cubic BaPtSi (space group No. 198), Si_Pt[0], 24-atom host supercell; PBE; N(E) within ~0.4 eV of EF: 0.360 states/eV per atom
rhombohedral PdPtTe2 (space group No. 160), Pd_Pt[0], 28-atom host supercell; LDA; N(E) within ~0.4 eV of EF: 0.496 states/eV per atom
orthorhombic platinum monogermanide; PBE; N(E) within ~0.4 eV of EF: 0.291 states/eV per atom
orthorhombic CuF4In (space group No. 65); r²SCAN (remark: doubtful); N(E) within ~0.4 eV of EF: 0.213 states/eV per atom; spin polarization P close to the Fermi level: -66.59 %
InNTi2 MAX phase, v_N[0], 32-atom host supercell; LDA; N(E) within ~0.4 eV of EF: 0.598 states/eV per atom
GeSi7 (space group R3), neutral Si-on-Ge antisite, 32-atom cell; LDA; N(E) within ~0.4 eV of EF: 0.132 states/eV per atom
trigonal AlCNbTi (space group No. 164), v_Ti[0], 32-atom host supercell; PBE; N(E) within ~0.4 eV of EF: 0.523 states/eV per atom
Ru3Ga (space group P63/mmc), neutral Ga-on-Ru antisite, 24-atom cell; PBE; N(E) within ~0.4 eV of EF: 1.260 states/eV per atom
trigonal CSi3 (space group No. 156), P_C (site 1 of 2), 1-in-8 replacement; SCAN; N(E) within ~0.4 eV of EF: 0.148 states/eV per atom
trigonal Hf2Se4Te2Ti (space group No. 156), Br_Te (next to 3 Hf), with 12.5% bromine; r²SCAN+D3(BJ) (remark: doubtful); N(E) within ~0.4 eV of EF: 0.209 states/eV per atom
1T-TaS2 (space group P-3m1), Cl substituting for S, 1 in 18; PBE+D3(BJ); N(E) within ~0.4 eV of EF: 0.339 states/eV per atom
hcp Zn (space group P63/mmc), (0001) surface, 10.2 Å film; PBE (remark: doubtful); N(E) within ~0.4 eV of EF: 0.200 states/eV per atom